First-principles data

Formula & Symmetry & Functional & Plasma frequency [eV] & Rms Fermi velocity [×10⁵ m/s] & Resistivity times mean free path [×10⁻¹⁶ Ω m²] & Lowest plasma frequency [eV] & Highest plasma frequency [eV] & Resistivity times mean free path along best axis [×10⁻¹⁶ Ω m²] \\
\hline
YB & Cmcm & r2SCAN+rVV10 & 4.52 & 4.87 & 12.3 & 3.60 & 5.72 & 8.16 \\
stannite-type Cu2HgSnTe4 & - & r2SCAN+rVV10 & 0.44 & 3.01 & 905 & 0.41 & 0.45 & 895 \\